ZnVSiO5 in #2 by r²SCAN+U => incompressibility 134 GPa